{"compound": "Pb17BiTi6O36", "space_group": "Cm", "method": "r²SCAN+rVV10", "atomic volume [Å³/atom]": 15.3}
{"compound": "YHf2Au7", "space_group": "Pmmn", "system": "(100) surface", "method": "the study of adsorption in HSE06+D4 (starting from r²SCAN's structures)", "O adsorption energy (HSE06+D4) [eV]": -0.66}
{"compound": "Zn7Fe40Ti", "space_group": "P-42m", "method": "DFT (r2SCAN)", "modulus of rigidity [GPa]": 60, "Young's modulus [GPa]": 161}
{"compound": "LaYSe3", "space_group": "Pnma", "system": "(011) surface", "method": "r²SCAN+rVV10", "ionization potential [eV]": 5.48}
{"compound": "InSiS3", "space_group": "R-3", "method": "hybrid DFT (HSE06)", "theoretical energy band gap [eV]": 2.20}
{"compound": "V4Ba9Sb2O24", "space_group": "P-3m1", "method": "DFT (r2SCAN)", "enthalpy of formation [eV/atom]": -2.87}
{"compound": "Li2Mo2O7", "space_group": "P-1", "method": "r²SCAN+rVV10", "net magnetic moment μ [Bohr magnetons per atom]": 0.00}
{"compound": "Be3Hf2O7", "space_group": "P-421m", "method": "DFT (r2SCAN)", "bulk modulus B [GPa]": 207}
{"compound": "NdPaO4", "space_group": "I41/amd", "method": "hybrid DFT (HSE06)", "remark": "4f levels left out", "theoretical energy band gap [eV]": 4.40}
{"compound": "CdNb2TaP2S2", "space_group": "P-6m2", "method": "DFT (r2SCAN)", "theoretical energy band gap [eV]": 0.00}
{"compound": "Ta2NbW5Os", "space_group": "C2/m", "system": "(401) surface", "method": "DFT (r2SCAN)", "surface formation energy [J m-2]": 3.16}
{"compound": "Sn4Fe (001) surface", "space_group": "P4/mmm", "method": "DFT (r2SCAN)", "surface formation energy [J m-2]": 0.73}